Sr2ScBiO6 (space group R-3) / vdW-DF / mean electron effective mass: 0.63 electron masses
La2GdAl3F18 (space group Immm) / HSE06 / largest spin moment on one atom: 6.840 μB